| Compound | Case | Method | Remark | Share of the assigned vibration in the band [%] |
|---|---|---|---|---|
| bare silicon (001) surface with a 2×1 reconstruction | band of the Si-Si stretch of SiH2 bonded to Cl and Si (mixed with the motion of the slab's own bonds; one mode per cell) at the reacting site after the step SiH3Cl(g) → SiH2Cl* + H* (at the two atoms of one dimer (bare Si and bare Si)), simulation cell of 2.4 nm² | r2SCAN+rVV10 | the product may have lower forms | 60 |
| amorphous SiO2 with 4.1 OH per nm² | band of the rock of CH3 bonded to N (mixed with the rock of CH3 bonded to C; the higher in wavenumber of 2 such; 2 modes per cell) at the reacting site before the step O-H* + (O)2Hf(NEtMe)2* → (O)3Hf(NEtMe)* + HNEtMe (earlier: Hf(NEtMe)4 binds at O-H and loses NEtMe as HNEtMe, then the grafted group loses NEtMe as HNEtMe to another O-H), 1.5 nm² cell | r2SCAN+rVV10 | one small patch, and a learned potential made the glass | 35 |